Simulation summary

[r²SCAN] ordered Zr0.25Ti0.75C (Pmmm, #47): bulk resistivity at room temperature = 16.9 μΩ cm
[GGA-PBEsol] vanadium monosulfide (Pnma, #62): bulk resistivity at room temperature = 73.4 μΩ cm
[r²SCAN] MoP (P-6m2), +1.5% biaxial strain in the (0001) plane, other dimensions held: bulk resistivity at room temperature = 12.4 μΩ cm
[GGA-PBEsol] Cu2Ir (Cmcm): bulk resistivity at room temperature = 16.0 μΩ cm